Calculated properties

We ran ωB97M-V/SMD//B3LYP-D4 on the cleavage of the Ge-O bond in the Ge model cluster Ge(GeH₃)₃-OH by aqueous H₃PO₄ (extra explicit waters: 3, etchant: 1 M, mechanism: associative) (remark: this method missed its lab check; no saddle was found, so a constrained structure stands in for it) and found that its relative electronic energy of TS1 (Ge–O bond forming, separated reactants = 0) is -15.4 kJ mol⁻¹.
When a Ga atom (bonded to 4 O; 3.58 Å from the defect) at an O vacancy (charge 0; the missing O was bonded to 1 In and 2 Zn; nearest metals Zn at 1.7 Å, Zn at 1.7 Å, In at 2.5 Å, Ga at 3.6 Å and Zn at 3.6 Å) in InGaZnO₄ quenched into the amorphous state at 270 K ps⁻¹ is calculated with HSE06 on r²SCAN geometries (remark: such values missed their lab check; a learned potential made the glass), the C_Q(⁷¹Ga) is -9.4 MHz.
When polar orthorhombic (Pca21) ZrO₂ with Ti on 6.25% of the cation sites ((111)-oriented film at -3% biaxial strain, single Zr₃₀Ti₂O₆₄ special quasirandom structure) is calculated with r²SCAN+rVV10, the ⟨Z*⟩ of Ti is 5.24 e, the ⟨Z*⟩ of Zr is 5.39 e and the ⟨Z*⟩ of O is -2.69 e.
When a gain peak (mostly the O-H stretch of hydrogen-bonded OH bonded to Si) in the infrared difference spectrum (after less before, reacting groups only, field normal to the surface, 20 cm-1 line width) of the step O-H* + O-MoCl4* → (O)2MoCl3* + HCl (earlier: MoCl5 binds at O-H and loses Cl as HCl) on amorphous SiO₂ surface with 4.1 OH groups per nm² (simulation cell of 1.5 nm²) is calculated with r²SCAN+rVV10 (remark: such values missed their lab check in r2SCAN+rVV10; one small patch, and a learned potential made the glass; the product may have lower forms), the band position (harmonic approximation) is 3509 1/cm.